Simulation summary

| compound | space group | case | theory | remark | result |
|---|---|---|---|---|---|
| LaVO4 (lanthanum orthovanadate) | P21/c, monoclinic | Ru atom occupying a vanadium lattice site, 1 in every 4 substituted | PBEsol | - | M_tot per cell 1 Bohr magnetons; largest local magnetic moment (spin contribution) 0.468 Bohr magnetons |
| GdAgSi | P-62m, hexagonal | - | PBEsol | - | mean density of states in a window of roughly ±0.4 eV centred on EF 0.304 states/eV per atom; spin polarization P close to the Fermi level -19.65 %; largest local magnetic moment (spin contribution) 6.998 Bohr magnetons |
| VCuAl | - | thin film exposing the (001) face, around 8 angstroms thick, outermost copper swapped out for gold | PBEsol | - | mean density of states in a window of roughly ±0.2 eV centred on EF 0.709 states/eV per atom |
| Ag7In3 | C2/m, monoclinic | - | WC | - | mean density of states in a window of roughly ±0.4 eV centred on EF 0.288 states/eV per atom |
| InGaSSe | Cm, monoclinic | nanosheet, layer count 3 | r2SCAN+D3(BJ) | - | average nearest-neighbour interatomic distance 2.425 angstrom; geometric thickness (center to center of the outermost atoms) 12.74 angstrom; mean interlayer distance 4.838 angstrom |
| AuAgIn4 (101) | P4/mmm, tetragonal | 3.8 Å thick film | LDA | doubtful: it includes the strain energy of another functional's geometry | γ_surf 0.7 J/m^2 |
| Rb4Na2BiAs | C2/m | - | r2SCAN | - | Hill-averaged shear modulus GH 8.07 GPa; E_Hill 20.19 GPa; maximum phonon frequency at Γ (simulation cell) 148.8 cm-1; E_mix (ref. Rb2NaBi and Rb2NaAs, both P63/mmc) 9.065 meV per atom; polycrystalline Poisson's ratio ν (Hill average) 0.251; longitudinal acoustic velocity (polycrystalline average) 2.630 km s⁻¹ |
| Sr3Ni4Sb4 | I-42m | Ca substituting for Sr, 1 in 9 | HSE06 | doubtful: it includes the strain energy of another functional's geometry | energy of substitution 0.0 eV |
| SrMg5Zn2 | Immm, orthorhombic | Ag atom occupying a Mg lattice site (10-fold site), 1 in every 15 substituted | r2SCAN | - | a 4.258 angstrom; cell length b 8.247 angstrom; cell length c 10.64 angstrom; average of the 10 shortest interatomic distances from the doping site 2.982 angstrom; change in average atomic volume -1.767 % |
| ScZr4Zn5 | P4/mmm, tetragonal | neutral Zn on the Zr site (site 2 of 2), 40-atom simulation cell | r2SCAN | - | mean density of states in a window of roughly ±0.4 eV centred on EF 0.649 states/eV per atom |
| TiTaGe | I4/mmm | (001) surface, 21.2 Å film | LDA | - | mean density of states in a window of roughly ±0.2 eV centred on EF 0.718 states/eV per atom |
| VCoPt14 | P4/mmm, tetragonal | neutral B interstitial, 32-atom simulation cell | PBEsol | - | mean density of states in a window of roughly ±0.4 eV centred on EF 1.127 states/eV per atom; spin polarization P close to the Fermi level -9.18 %; M_tot per cell 6.294 Bohr magnetons; largest local magnetic moment (spin contribution) 2.059 Bohr magnetons |
| TaWMoP3 | Pmm2 | - | HSE06 | - | mean density of states in a window of roughly ±0.4 eV centred on EF 0.293 states/eV per atom |
| Pd7ZnAs2Te2 | I4/mmm, tetragonal | Al atom occupying an As lattice site, 1 in every 4 substituted | PBEsol | - | energy of substitution 0.3 eV |
| HfTiSSe3 | Pm, monoclinic | nanosheet, layer count 3 | LDA | - | mean density of states in a window of roughly ±0.2 eV centred on EF 0.166 states/eV per atom |
| Ca2ScCuO6 | Fm-3m, cubic | - | r2SCAN | - | enthalpy of formation -2.2 eV atom⁻¹ |